P21/c monoclinic phase of ZrO2 with Gd dopants on 6.25% of cation sites and Ta co-dopants on 6.25%, σ = 0, single SQS configuration, Zr28Gd2Ta2O64
functional: HSE06 on r2SCAN+rVV10 geometries
remark: not checked against measurements
energy relative to the polar Pca21 phase: -52.5 meV per formula unit

formation of F⁻ and neutral TaF4(py) by DEA to TaF5(py) in the gas phase, py: pyridine
functional: r2SCAN-D4//ωB97X-D3(BJ)
remark: not checked against measurements
thermochemical threshold energy at 0 K: 3.08 eV

amorphous 4:1:1 indium-gallium-zinc oxide, O atom (bonded to 3 In and 1 Ga at 1.98 to 2.43 Å), defect-free quenched configuration #3
functional: LAK on r2SCAN geometries
remark: such values missed their lab check; a learned potential made the glass; the sign means little, as η is near 1
quadrupole coupling C_Q of ¹⁷O: -1.48 MHz

gaseous InH(NMe2), name: (dimethylamido)hydridoindium
functional: binary-encounter-Bethe (BEB) theory on Hartree-Fock orbitals with an ωB97M-V threshold
remark: not checked against measurements
peak total electron-impact ionization cross section: 12.5 Å²
electron energy at the peak of the ionization cross section: 74 eV

β-Si3N4(0001) with 6.0 OH and 6.0 NH per nm², carrying the product of Mo(CO)6 → Mo(CO)5* + CO, H2 adsorbed, supercell area of 1.50 nm²
functional: HSE06-D3(BJ)//r2SCAN+rVV10
remark: not checked against measurements; the slab has a lower form
molecular adsorption energy (negative if bound): -0.10 eV

F on O's site in amorphous InGaZnO4 of low density (4.75 g/cm³), at an O site originally bonded to Ga at 1.80 Å, Zn at 1.91 Å, Zn at 2.10 Å
functional: DFT-HSE06
remark: a learned potential made the glass; not checked against measurements; one site in one model
reaction energy of filling the O vacancy (negative if favourable) (from ½F2, charge 0 when empty and +1 when filled, Fermi level at the conduction band minimum): -3.84 eV
reaction energy of filling the O vacancy (negative if favourable) (from ½F2, charge +2 when empty and +1 when filled, Fermi level at the conduction band minimum): -5.90 eV

amorphous HfO2 with 6.7 OH/nm², tetrakis(ethylmethylamido)hafnium adsorbed on a full inhibitor layer of bis(dimethylamino)dimethylsilane (bound by SiMe2(NMe2)2 + H* → SiC4H12N* + C2H7N; 1.7 per nm²), less one molecule per cell,, supercell area of 1.19 nm²
functional: r2SCAN+rVV10
remark: crowded by its periodic images; one patch of a glass that a learned potential made
shortest distance from the molecule's N to the surface's H: 1.74 Å
height of the precursor's Hf above the undisturbed layer's top heavy atom: -1.1 Å
net Bader charge of the adsorbed molecule: 0.08 e

C2H2(a) → 2 CH(a) over Mo(110)
functional: optB88-vdW//rev-vdW-DF2
remark: the same calculation in rev-vdW-DF2 missed its lab check
activation barrier from the adsorbed reactant: 1.06 eV
energy of the transition state relative to the gas-phase reactant: -2.91 eV